Simulation summary

[hybrid DFT (HSE06)] cubic TiNbAl4 [F-43m, cubic], lattice parameters set to LuNbAl4 values: wavenumber of the lowest-lying optical phonon at the Brillouin zone centre (negative if imaginary) = 91.39 cm⁻¹